{"formula": "W-Co-Cu-Al compound W₄CoCuAl₁₀", "sg": "Pmmm", "case": "substitutional Ge on the Al site (Ge_Al) (next to 6 Al, 1 Co, 1 Cu and 4 W), Ge doping level: 10%", "xc": "PBEsol+DMFT", "maximum PM-phase persistent d-shell moment [Bohr magnetons]": 0.985, "largest unscreened (instantaneous) d-shell local moment [Bohr magnetons]": 1.576}